Q: What does r²SCAN give for a (010) slab of N5NbTi2Zr2 (Immm, no. 71) (8.8 Å slab) (remark: doubtful: it includes the strain energy of another functional's geometry)?
A: The surface energy is 1.4 J/m².

Task: estimate the PBEsol result for the neutral point defect Ga_Se (site 1 of 3) in a sheet of Al5Ga3Se4Te4 (32-site supercell) (remark: doubtful).
Answer: net spin moment of the cell 0.333 μB and largest spin moment on one atom 0.032 μB

Task: estimate the PBE result for Hf2N3Zr2 (R3m, no. 160).
Answer: volume 14 Å³ per atom

Q: What does PBE give for a (100) slab of D022 Ga3Ta (7.7 Å slab)?
A: The density of states within about 0.2 eV of the Fermi level is 0.492 states/eV per atom.

Q: What does LDA give for α-SnO (P4/nmm) (under -0.75% of biaxial strain in the (001) plane)?
A: The density of states within about 0.4 eV of the Fermi level is 0.047 states/eV per atom.

Task: estimate the PBE result for a (11-20) slab of trigonal BaSi2 (P-3m1, no. 164) (4.1 Å slab).
Answer: distance between the film's outermost nuclei 2.312 Å

Task: estimate the PBEsol+D3(BJ) result for a (010) slab of Al3As3GaIn2P3 (Cm, no. 8) (18.2 Å slab) (remark: doubtful: it includes the strain energy of another functional's geometry).
Answer: surface energy 1.0 J/m²

Task: estimate the PBE result for the (100) surface of tetragonal SrTiO3 (I4/mcm) (11.1 Å film).
Answer: surface energy 0.9 J/m²

Q: What does r²SCAN give for the neutral point defect Si_Mg in chalcopyrite As2MgSi (relative to the pure elements, supercell of 32 atoms)?
A: The formation energy is 3.2 eV.

Task: estimate the PBEsol result for a two-dimensional (2D) nanosheet of Mo2S3SeTe4W2 (remark: doubtful).
Answer: ionization potential 5.7 eV

Q: What does r²SCAN give for the point defect P_O (site 3 of 3) in O8TiV3 (Cmmm, no. 65) (1-in-16 replacement)?
A: The lattice constant a is 6.299 Å, the lattice constant b is 7.495 Å, the lattice constant c is 5.743 Å, the mean distance from the doped site to its 3 nearest neighbours is 2.340 Å and the change in volume per atom is 14.17 %.

Q: What does PBEsol give for GePt2Si (P21/m, no. 11)?
A: The formation energy is -0.6 eV per atom.